Compound, Space group, Method, Calculated smallest direct gap [eV]
K2AgPO4, I-42m, HSE06 hybrid DFT, 4.221